r²SCAN+rVV10 run on a free-standing (111) film of 6 cation layers cut from cubic (fluorite, Fm-3m) CeO2, 1×2 cell, bare, doped with 1 Hf for Ce per 102 Å² cell, dopants in the middle layers (remark: not checked against measurements) finished: effective coordination number averaged over Hf sites = 8.0, average Hf bond length = 2.241 Å, mean Hf Bader charge = 2.71 e, avg. bond-vector change (far from dopants) = 0.01 Å